Computed values

splitting of adsorbed CH3CH2CH2 into adsorbed CH3CHCH2 and one hydrogen adatom on the nitrogen-terminated (10-11) plane of epsilon-phase TaN by RPBE//rev-vdW-DF2 → activation barrier from the adsorbed reactant 0.28 eV